Computed values

crystal; system; method; remark; result
amorphous SiO₂ with 4.1 OH per 100 Å² of surface; "reaction Ru(tmm)(CO)3 → Ru(tmm)(CO)2* + CO (Ru(tmm)(CO)3 = tricarbonyl(trimethylenemethane)ruthenium) at a full inhibitor layer of methanesulfonic acid (bound by MeSO3H + OH* → CH3SO3* + H2O; 3.4 per nm²), surface cell area 1.45 nm²"; rev-vdW-DF2//r²SCAN+rVV10; "not checked against measurements; from a constrained structure, not a true saddle; one patch of a glass that a learned potential made; the constraint may raise the top; the slab has a lower form"; "ΔETS (vs. separated reactants) 2.81 eV; energy barrier with respect to the adsorbed state 3.35 eV; inhibitor-induced shift in transition-state energy (inhibited minus uninhibited surface, each at its best site) 1.72 eV"
bare Ru(0001); "reaction RuCp2 → C10H9Ru* + H* (by C-H scission; RuCp2 = bis(cyclopentadienyl)ruthenium) at a full inhibitor layer of butanethiol (bound by BuSH → C4H9S* + ½ H2; 5.7 per nm²), less one molecule per cell,, 1.57 nm² cell"; optB88-vdW//r²SCAN+rVV10; "not checked against measurements; an unconfirmed saddle"; "ΔETS (vs. separated reactants) 0.72 eV; energy barrier with respect to the adsorbed state 1.40 eV; inhibitor-induced shift in transition-state energy (inhibited minus uninhibited surface, each at its best site) 2.28 eV"
amorphous HfO₂ with 6.7 OH per 100 Å² of surface; "reaction O-H* + HfI4 → O-HfI3* + HI at a full inhibitor layer of ethanol (bound by EtOH + OH* → C2H5O* + H2O; 5.9 per nm²), less one molecule per cell,, surface cell area 1.19 nm²"; ωB97M-V//r²SCAN+rVV10; "not checked against measurements; a lower path may exist; an unconfirmed saddle; one patch of a glass that a learned potential made"; "ΔETS (vs. separated reactants) 0.48 eV; energy barrier with respect to the adsorbed state 1.41 eV; inhibitor-induced shift in transition-state energy (inhibited minus uninhibited surface, each at its best site) 2.74 eV"
clean tungsten (110) surface; "reaction Mo(MeCp)(CO)2(NO) → O* + C8H7MoNO2* (Mo(MeCp)(CO)2(NO) = dicarbonyl(methylcyclopentadienyl)(nitrosyl)molybdenum) at a full inhibitor layer of acetylacetone (enol) (bound by Hacac → C5H7O2* + ½ H2; 2.7 per nm²), surface cell area 1.48 nm²"; rev-vdW-DF2//r²SCAN+rVV10; "not checked against measurements; the top may be a constrained point on the way into the layer"; ΔETS (vs. separated reactants) 0.48 eV
amorphous Si₃N₄, surface groups: 4.3 NH₂/nm² + 4.3 NH/nm²; "reaction N-H* + Hf(OtBu)4 → N-Hf(OtBu)3* + tBuOH (Hf(OtBu)4 = tetrakis(tert-butoxo)hafnium) at a full inhibitor layer of butanal (bound by butanal → C4H8O*; 0.9 per nm²), surface cell area 1.16 nm²"; HSE06-D3(BJ)//r²SCAN+rVV10; "not checked against measurements; an unconfirmed saddle; its edge-sharing tetrahedra may be unusually reactive; one patch of a glass that a learned potential made; the slab has a lower form"; "ΔETS (vs. separated reactants) -0.81 eV; inhibitor-induced shift in transition-state energy (inhibited minus uninhibited surface, each at its best site) 0.20 eV"
amorphous Al2O3 with 7.2 OH per nm²; "reaction Ru(tmm)(CO)3 → Ru(tmm)(CO)2* + CO (Ru(tmm)(CO)3 = tricarbonyl(trimethylenemethane)ruthenium) at a full inhibitor layer of ethanol (bound by EtOH + OH* → C2H5O* + H2O; 5.4 per nm²), 1.11 nm² cell"; HSE06-D3(BJ)//r²SCAN+rVV10; "not checked against measurements; from a constrained structure, not a true saddle; one patch of a glass that a learned potential made; the slab has a lower form"; "ΔETS (vs. separated reactants) 4.24 eV; energy barrier with respect to the adsorbed state 4.79 eV; inhibitor-induced shift in transition-state energy (inhibited minus uninhibited surface, each at its best site) 3.49 eV"
TiN(111), with a full layer of O in the places of the next N, and H on one O in three; "reaction [C5H13O2Si]* + Ru(tmm)(CO)3 → [C5H13O2Si]Ru(tmm)(CO)2* + CO (Ru(tmm)(CO)3 = tricarbonyl(trimethylenemethane)ruthenium) at a full inhibitor layer of trimethoxy(propyl)silane (bound by Si(nPr)(OMe)3 + H* → SiC5H13O2* + CH4O; 1.8 per nm²), less one molecule per cell,, 1.62 nm² cell"; optB88-vdW//r²SCAN+rVV10; not checked against measurements; "ΔETS (vs. separated reactants) 0.82 eV; energy barrier with respect to the adsorbed state 1.81 eV; ΔE_rxn (separated reactants → adsorbed products) 0.55 eV; reaction energy from the separated reactants to the separated products 0.90 eV"